DFT results

According to r2SCAN, KSbP2S6 (P21) has a per-atom electron population of the occupied K(3p) states of 6.0, a K 3p-band center vs. VBM (occupied states) of -12.60 eV, a per-atom electron population of the occupied Sb(5s) states of 1.9, a Sb 5s-band center vs. VBM (occupied states) of -7.75 eV, a per-atom electron population of the occupied Sb(5p) states of 2.3 and a per-atom electron population of the occupied P(3p) states of 2.9. At the r2SCAN level, Y$_{4}$Pd$_{2}$Ag (R-3m, no. 166) shows a maximum ρλ over the transport axes of 17.7 ×10⁻¹⁶ Ω m².